Calculated properties

## MgCdAlSi₂N₅ (#4)
HSE results
mean atomic volume: 11.1 Å³/atom

## zinc gallium sulfide (#121)
r²SCAN results
mass per unit volume: 3.80 g/cm^3
decomposition energy (negative if stable): 9 meV per atom
experiment: ZnGa2S4 (thiogallate, I-4): density = 3.8 g/cm³